First-principles data

O vacancy with 2 N in place of 2 O beside it near the interface of orthorhombic Hf0.5Zr0.5O2(100) on amorphous SiO2, 0.3 Å into the orthorhombic Hf0.5Zr0.5O2 from interface 1 by HSE06 (remark: one site in one model; shallow levels aren't counted; the defect moves or rebonds away from this site; includes a wider rearrangement of the stack; a more oxidized form may be more stable) => stable charge q for E_F at the VBM of orthorhombic Hf0.5Zr0.5O2 6 e, q_stable at E_F = E_CBM of orthorhombic Hf0.5Zr0.5O2 -2 e
interstitial O near the interface of orthorhombic Hf0.5Zr0.5O2(100) on amorphous Al2O3, 2.4 Å into the amorphous Al2O3 from interface 1, bonded to 4 Al at charge 0, bonded to 3 Al at charge -2 by HSE06 (remark: one site in one model; shallow levels aren't counted) => stable charge q for E_F at the VBM of orthorhombic Hf0.5Zr0.5O2 0.00 e, q_stable at E_F = E_CBM of orthorhombic Hf0.5Zr0.5O2 -2 e